First-principles data

crystal	case	method	remark	initial-state Zn 1s core-level binding energy shift relative to the Zn average in the defect-free film [eV]	initial-state chemical shift of the Zn 1s XPS binding energy from the same atom's defect-free value [eV]
amorphous InGaZnO4	Zn atom (bonded to 5 O; to 4 O without the defect; 2.61 Å from the defect) at an O vacancy holding two H (charge +2; as one H on metal and a hydroxyl; the missing O was bonded to 2 In, 1 Ga and 1 Zn; nearest metals Ga at 2.0 Å, In at 2.2 Å, Zn at 2.5 Å, In at 2.5 Å and Zn at 3.2 Å)	r2SCAN	not checked against measurements; a learned potential made the glass; without the cell's charged background, about 0.2 eV higher per unit of positive charge; with the core hole its sign may differ	0.23	-0.24